First-principles data

Ta2Mo3 (P4/mmm, No. 123), (110)-oriented surface, 9.0-Å-thick slab by r2SCAN => surface energy 2.9 J/m²